reaction HI* → H* + I* on Rh(111) precovered with 1.9 (MeCp) per nm², periodic surface cell of 1.57 square nanometres
functional: r²SCAN+rVV10//rev-vdW-DF2
remark: the same calculation in rev-vdW-DF2 missed its lab check on clean surfaces' barriers; any barrier to entering the layer is left out; the saddle is mainly another motion than the bond's breaking; the slab's lower magnetic state isn't used
E_TS − E(gas-phase reactant): -0.77 eV

reaction Ru(cymene)(tmm)* → Ru(cyclo[C(C(CH3)2)CHCHC(CH3)CHCH])(tmm)* + H* on Ru(0001) precovered with 5.0 O per nm², 1.59 nm² cell, cymene: p-cymene, tmm: trimethylenemethane
functional: optB88-vdW//rev-vdW-DF2
remark: the same calculation in rev-vdW-DF2 missed its lab check on clean surfaces' barriers; any barrier to entering the layer is left out
E_TS − E(gas-phase reactant): -0.86 eV

formation of N(CH₃)₂* and NH₂* from (CH₃)₂NNH₂* on molybdenum (110) precovered with NH at an areal density of 10.7 × 10¹⁴ cm⁻², periodic surface cell of 1.12 square nanometres
functional: RPBE//rev-vdW-DF2
remark: any barrier to entering the layer is left out; further bonds break past the saddle
E_TS − E(gas-phase reactant): 1.21 eV

reaction Ir(MeCp)(chd)* → Ir(cyclo[CH2CHCHCHCHCH])(MeCp)* + H* on Ir(111) precovered with 5.6 CO per nm², 1.61 nm² cell, chd: 1,3-cyclohexadiene
functional: optB88-vdW//rev-vdW-DF2
remark: the same calculation in rev-vdW-DF2 missed its lab check on clean surfaces' barriers; any barrier to entering the layer is left out
E_TS − E(gas-phase reactant): -1.08 eV

SiHCl₃* → SiHCl₂* + Cl* on Si-terminated C54-TiSi₂(111) with 13.2 F/nm² preadsorbed, periodic surface cell of 1.36 square nanometres
functional: rev-vdW-DF2
remark: this method missed its lab check on clean surfaces' barriers; the surface itself rearranges; counts from the reactant's rearranged layer; the search may have missed a lower arrangement of the layer; may include a further rebuilding of the surface; the layer is metastable; further bonds break past the saddle
E_TS − E(gas-phase reactant): 2.28 eV
difference in gas-referenced transition-state energy between the covered and clean surfaces (covered − clean): 2.04 eV

reaction Ru(chd)(CO)3* → Ru(cyclo[CH2CHCHCHCHCH])(CO)3* + H* on Al-terminated RuAl(100) precovered with 1.2 chd per nm², 1.61 nm² cell, chd: 1,3-cyclohexadiene
functional: optB88-vdW//rev-vdW-DF2
remark: the same calculation in rev-vdW-DF2 missed its lab check on clean surfaces' barriers; any barrier to entering the layer is left out
E_TS − E(gas-phase reactant): -0.43 eV

reaction Ni(EtCp)2* → Ni(cyclo[C(CHCH3)CHCHCHCH])(EtCp)* + H* on Ni/Si-terminated NiSi(111) precovered with 3.9 CH3 per nm², periodic surface cell of 1.54 square nanometres
functional: r²SCAN+rVV10//rev-vdW-DF2
remark: the same calculation in rev-vdW-DF2 missed its lab check on clean surfaces' barriers; any barrier to entering the layer is left out
E_TS − E(gas-phase reactant): -0.37 eV

AlCl₃(ad) → AlCl₂(ad) + Cl(ad) on Al/Sc-terminated Al₃Sc(111) precovered with 5.2 × 10¹⁴ I atoms/cm², periodic surface cell of 1.16 square nanometres
functional: optB88-vdW//rev-vdW-DF2
remark: the same calculation in rev-vdW-DF2 missed its lab check on clean surfaces' barriers; the saddle has no imaginary mode on a rigid slab; the layer rearranges into a higher form than its reference, and a lower one may exist; any barrier to entering the layer is left out
E_TS − E(gas-phase reactant): -0.68 eV